According to r²SCAN, VO$_2$F (space group P2$_1$, #4) has a formation energy from the elements of -2.63 eV/atom.

According to r2SCAN+U, CoBa$_2$TeO$_6$ (space group Fm$\bar{3}$m, #225) has a computed bandgap of 2.09 eV.